Computed values

gaseous BeMe⁺, singlet, cation of: methylberyllium by ωB97X-D3(BJ) => distance between Be and C 1.655 Å
gaseous BeMe, name: methylberyllium by ωB97X-D3(BJ) => distance between Be and C 1.692 Å